DFT results

rhombohedral SnLiP (#166)
functional: DFT (r2SCAN)
density of states within about 0.2 eV of the Fermi level: 0.071 states/eV per atom

monoclinic TiSrBaS4 (#11)
functional: DFT-PBEsol
remark: doubtful
hole mass (harmonic mean over directions): 1.066 m_e

CsK2InCl6 (R3), +2% biaxial strain in the (0001) plane, other dimensions held
functional: SG4
mean electronic relative permittivity: 2.439
long-wavelength refractive index (mean over directions): 1.562
birefringence (extraordinary less ordinary index): -0.008

orthorhombic Sc2S2Te (#71), ε_biax = +3% in the (100) plane
functional: hybrid DFT (HSE06)
computed smallest direct gap: 2.156 eV